Task: estimate the HISS result for nitrogen on the oxygen site near the interface of a-HfO$_{2}$ on a-InGa$_{3}$Zn$_{2}$O$_{8}$ (0.6 Å into the amorphous InGa3Zn2O8 from interface 1, at a site bonded to 1 Ga + 1 Hf + 1 Zn) (remark: one site in one model; the glass itself may hold the carrier; includes a wider rearrangement of the stack; not converged with the cell's size; an unsure charge correction; the same calculation in HSE06 missed its lab check).
Answer: (+5/+3) charge transition level above the VBM of amorphous InGa$_{3}$Zn$_{2}$O$_{8}$ 2.86 eV